First-principles data

- surface reaction SiCl3OC(CH3)(CHC(CH3)(O))(ads) → acac(ads) + SiCl3(ads) on PtSi(011) with Si termination (lattice parameters b < a < c), acac: acetylacetonate: RPBE//rev-vdW-DF2 (remark: not checked against measurements; a lower, chelated state may have been missed) reaction energy (each species adsorbed separately) -0.28 eV
- dissociation of adsorbed CHNCH into adsorbed CHNC and H on Ir(111): rev-vdW-DF2 (remark: not checked against measurements) reaction energy (each species adsorbed separately) 0.07 eV
- the reaction HCHO* → CH2* + O* on Si-terminated hexagonal MoSi2(10-11): optB88-vdW//rev-vdW-DF2 (remark: not checked against measurements) reaction energy (each species adsorbed separately) -1.09 eV
- surface reaction c-C6(ads) → chain-C6(ads) on Mo(321), chain-C6: a chain of bare carbon atoms, ring-C6: a ring of bare carbon atoms: RPBE//rev-vdW-DF2 (remark: not checked against measurements) reaction energy (each species adsorbed separately) -1.52 eV
- a-Si3N4 surface bearing 4.3 NH2 groups and 4.3 NH groups per nm², reaction [C11H19O2]* + MoCl5 → Cl* + [C11H19O2]MoCl4 at a full inhibitor layer of 2,2,6,6-tetramethyl-3,5-heptanedione (enol) (bound by Hthd + NH2* → C11H19O2* + NH3; 1.7 per nm²), less one molecule per cell,, 1.16 nm² of surface per supercell: rev-vdW-DF2//r2SCAN+rVV10 (remark: not checked against measurements; its edge-sharing tetrahedra may be unusually reactive; one patch of a glass that a learned potential made; the reference layer relaxed to a lower form; the slab has a lower form) reaction energy (from the separated reactants to the separated products) -0.79 eV
- amorphous HfO2 surface bearing 6.7 OH groups per nm², reaction MoCl5 → MoCl4* + Cl* at a full inhibitor layer of butylphosphonic acid (bound by BuPO3H2 + OH* → PC4H10O3* + H2O; 3.3 per nm²), 1.19 nm² of surface per supercell: r2SCAN+rVV10 (remark: not checked against measurements; one patch of a glass that a learned potential made) reaction energy (from the separated reactants to the adsorbed products) -0.35 eV
- the reaction Rh(EtCp)(chd)* → Rh(cyclo[CH2CHCHCHCHCH])(EtCp)* + H* on Rh(111), chd: 1,3-cyclohexadiene: r2SCAN+rVV10//rev-vdW-DF2 (remark: this method puts whole depositions too far uphill; the slab's lower magnetic state isn't used) reaction energy (each species adsorbed separately) -2.59 eV
- the reaction Al(CH3)2Cl* + TaF5* → Al(CH3)2ClF* + TaF4* on Al-terminated Al3Ta(110): r2SCAN+rVV10//rev-vdW-DF2 (remark: this method puts whole depositions too far uphill) reaction energy (each species adsorbed separately) -0.18 eV
- dissociation of adsorbed CH3C(C)CHC(CH)CH3 into adsorbed CH3C(C)CHC(C)CH3 and H on Ru(0001): r2SCAN+rVV10//rev-vdW-DF2 (remark: not checked against measurements) reaction energy (each species adsorbed separately) -0.44 eV
- cleavage of hydrogen from surface-bound SiH3Cl, with SiH2Cl and H both staying adsorbed, on NiSi2(111) terminated by silicon: rev-vdW-DF2 (remark: not checked against measurements) reaction energy (each species adsorbed separately) -0.75 eV
- pristine W(110), reaction MoCl5 → MoCl4* + Cl* at a full inhibitor layer of benzaldehyde (bound by benzaldehyde → C7H5O* + ½ H2; 2.0 per nm²), less one molecule per cell,, 1.48 nm² of surface per supercell: rev-vdW-DF2//r2SCAN+rVV10 (remark: not checked against measurements) reaction energy (from the separated reactants to the adsorbed products) -6.14 eV
- clean 2×1 Si(001) with all top-layer sites occupied by germanium, reaction N (adatom) + Ge (top layer) → N (top layer) + Ge (adatom) (an adatom's exchange into the top layer), slab model with a 2.36 nm² lateral cell: r2SCAN+rVV10 (remark: not checked against measurements) reaction energy -0.93 eV, reaction energy (to the product, at the best site found) -1.11 eV
- CH3NH2* → CH3NH* + H* on N/Ti-terminated TiN(100): RPBE//rev-vdW-DF2 (remark: not checked against measurements) reaction energy (each species adsorbed separately) 0.68 eV
- 2×1 reconstruction of the Si0.5Ge0.5 (100) surface terminated with one hydrogen per dimerized atom, reaction Ge-H* + PCl3 → Ge-Cl* + PHCl2, 1.22 nm² of surface per supercell: r2SCAN+rVV10 (remark: not checked against measurements; one random arrangement of the alloy) reaction energy (from the separated reactants to the adsorbed products) -0.70 eV, reaction energy (from the separated reactants to the separated products) -0.41 eV, desorption energy of the gaseous product 0.29 eV
- pristine Cu(111), reaction C2H5S* → C2H5* + S* at a full inhibitor layer of ethanethiol (bound by EtSH → C2H5S* + ½ H2; 6.1 per nm²), 1.48 nm² of surface per supercell: optB88-vdW//r2SCAN+rVV10 (remark: r2SCAN+rVV10 missed its lab check on layers' densities and losses; the products may lie far above their lowest places) reaction energy (to the adsorbed products) 0.44 eV
- reaction Ta(N(CH3)2)5(NH3)* → Ta(N(CH3)2)5* + NH3* on N-terminated ε-TaN(10-11): optB88-vdW//rev-vdW-DF2 (remark: this method puts whole depositions too far uphill) reaction energy (each species adsorbed separately) -2.31 eV
- reaction W(CH3C(CH2)(CH3)N)((CH3)3CN)(N(CH3)2)2* → W((CH3)3CN)(N(CH3)2)2* + CH3C(CH2)(CH3)N* on Si-terminated tetragonal WSi2(112): rev-vdW-DF2 (remark: this method puts whole depositions too far uphill) reaction energy (each species adsorbed separately) -1.15 eV
- dissociation step *CHOH → *CH + *OH on the (110) facet of CoAl terminated by both Al and Co: rev-vdW-DF2 (remark: not checked against measurements) reaction energy (each species adsorbed separately) -1.22 eV
- Rh(PF3)3 dissociation into Rh(PF3)2 and PF3 on the Si-terminated (011) surface of MnP-type RhSi (lattice axes b < a < c): optB88-vdW//rev-vdW-DF2 (remark: this method puts whole depositions too far uphill) reaction energy (each species adsorbed separately) -0.36 eV
- reaction AlCpCl2* → AlCl2* + (Cp)* on Al/Ni-terminated NiAl(110): RPBE//rev-vdW-DF2 (remark: this method puts whole depositions too far uphill) reaction energy (each species adsorbed separately) 0.22 eV
- Rh(CH3CH(CH2)CH3)(CO)2* → Rh(CO)2* + CH3CH(CH2)CH3* on the Al/Rh-terminated RhAl(110) surface: rev-vdW-DF2 (remark: this method puts whole depositions too far uphill) reaction energy (each species adsorbed separately) -0.25 eV
- reaction NH2* + NH* → NH3* + N* on Hf/N-terminated HfN(100): optB88-vdW//rev-vdW-DF2 (remark: not checked against measurements; the program warned about an electronic state) reaction energy (each species adsorbed separately) 1.45 eV
- TiC (100), bare, reaction MoF6 → MoF4* + F* + F* (in which further bonds part too), 1.21 nm² of surface per supercell: rev-vdW-DF2//r2SCAN+rVV10 (remark: not checked against measurements; other bonds change too) reaction energy (from the separated reactants to the adsorbed products, with the surface annealed) -3.37 eV
- Langmuir–Hinshelwood step SiN(CH3)2* + H* → HN(CH3)2* + Si* on Si-terminated NbSi2(10-12): optB88-vdW//rev-vdW-DF2 (remark: not checked against measurements) reaction energy (each species adsorbed separately) 0.38 eV